First-principles data

r2SCAN+rVV10 predicts that the reaction SnCl2(g) → SnCl2* (addition to dangling bonds; the Sn atom bridges the two sites) at neighbouring atoms of two dimers in one row (bare Si and bare Si) on (001)-oriented silicon with a clean 2×1 surface (2.36 nm² supercell) (remark: its k-points omit Γ, so the gap may be too wide) has an E_HOMO − E_vac of the slab before the reaction step of -5.35 eV and a position of the initial slab's lowest empty electronic state relative to E_vac of -4.77 eV.

r2SCAN+rVV10 predicts that the etch step (*O)3Si(OH) + H2O(g) → (*O)2Si(OH)2 + *OH (H2O breaking the Si-O back bond, with a neighbouring group of the surface as the proton's relay) on amorphous SiO2 with a free OH density of 1.4 nm⁻² (Si site with initial Si-O bond lengths of 1.62, 1.64, 1.64 and 1.66 Å, cleavage of the 1.64 Å bond, 1.45 nm² surface cell) (remark: one patch of a glass that a learned potential made; one site of one small amorphous model; the surface is metastable, as it has a lower form) has an E_HOMO − E_vac of the slab before reaction of -8.00 eV and a lowest unoccupied orbital energy of the initial slab on the absolute vacuum scale of -2.21 eV.

r2SCAN+rVV10 gives the etch step (*GeH)(*Si)2SiF + HF(g) → (*GeH)(*Si)SiF2 + *SiH (HF breaking the Si-Si back bond) on Si0.5Ge0.5(100)-(2×1), with one H on each dimer atom (at the Si that starts bonded to F at 1.62, Si at 2.35, Si at 2.36 and Ge at 2.46 Å, whose 2.36 Å bond breaks, 1.22 nm² cell) (remark: its k-points omit Γ, so the gap may be too wide; one random arrangement of the alloy) an E_HOMO − E_vac of the slab before reaction of -5.23 eV and a lowest unoccupied orbital energy of the initial slab on the absolute vacuum scale of -3.62 eV.

r2SCAN+rVV10 gives initially clean monoclinic ZrO2(-111) with 0.8 O per nm² each replaced by 2 Br (1.33 nm² surface cell) a vacuum-referenced valence-band maximum (VBM) of the slab of -6.93 eV and a lowest empty electronic level of the slab, measured from vacuum of -3.20 eV.

r2SCAN+rVV10 gives a full inhibitor layer of diethyl sulfide (bound by Et2S → Et2S*) on amorphous HfO2 with 6.7×10¹⁴ OH/cm² (inhibitor coverage 2.5 nm⁻² (molecules), 1.19 nm² cell) (remark: one patch of a glass that a learned potential made; this layer may not form) a slab E_HOMO (vacuum level = 0) of -4.73 eV and an energy of the slab's lowest empty electronic level with the vacuum level at zero of -0.57 eV.

r2SCAN+rVV10 gives the etch step (*N)SiF3 + HF(g) → *NH + SiF4(g) (HF breaking the last Si-N back bond; once the site has reacted with 2 HF; the site also has a dative bond to *NH2) on a-Si3N4 surface at coverages of 4.3 nm⁻² for NH2 and 4.3 nm⁻² for NH (scission of the 1.73 Å bond at five-coordinate Si, initially bound to F (1.61, 1.61, 1.63 Å) and N (1.73, 2.15 Å), 1.16 nm² cell) (remark: one patch of a glass that a learned potential made; one site of one small amorphous model; the surface is metastable, as it has a lower form) an E_HOMO − E_vac of the slab before reaction of -4.94 eV and a lowest unoccupied orbital energy of the initial slab on the absolute vacuum scale of -0.98 eV.

r2SCAN+rVV10 gives the etch step (*Ge)2(*GeH)GeH + H2O(g) + H2O(g) → (*Ge)(*GeH)GeH(OH) + *GeH + H2O(g) (H2O breaking the Ge-Ge back bond, with a second H2O as the proton's relay) on Ge(100)-(2×1), with one H on each dimer atom (1.28 nm² cell) (remark: its k-points omit Γ, so the gap may be too wide) an E_HOMO − E_vac of the slab before reaction of -4.93 eV, a lowest unoccupied orbital energy of the initial slab on the absolute vacuum scale of -3.54 eV and a slab HOMO energy vs. vacuum after reaction, with any gas-phase product removed of -5.25 eV.

r2SCAN+rVV10 predicts that hydroxylated α-Al2O3(0001), with 15.3 bridging OH per nm², after replacing 15.3 OH per nm² by Cl (1.37 nm² cell) (remark: a rebuilt layer, which a real surface needn't reach) has a vacuum-referenced valence-band maximum (VBM) of the slab of -7.68 eV and a lowest empty electronic level of the slab, measured from vacuum of -2.68 eV.

r2SCAN+rVV10 gives the reaction SiH3* + H* → SiH2* + H2(g) (elimination from an adsorbed fragment; the group's H leaves with the other site's H) at two neighbouring top atoms (C-SiH3 and C-H) on 4H-SiC(000-1) slab with the remaining surface sites capped by H atoms (0.98 nm² supercell) (remark: its k-points omit Γ, so the gap may be too wide) an E_HOMO − E_vac of the slab before the reaction step of -4.56 eV, a position of the initial slab's lowest empty electronic state relative to E_vac of -1.32 eV and a slab HOMO energy vs. vacuum after reaction (any gas-phase product removed) of -4.54 eV.

HSE06-D3(BJ)//r2SCAN+rVV10 predicts that fluorinated hexagonal wurtzite (P6_3mc) ZnO(10-10) with 11.9 F/nm² (1.34 nm² surface cell) (remark: the surface is metastable, as it has a lower form) has a vacuum-referenced valence-band maximum (VBM) of the slab of -8.88 eV and a lowest empty electronic level of the slab, measured from vacuum of -5.80 eV.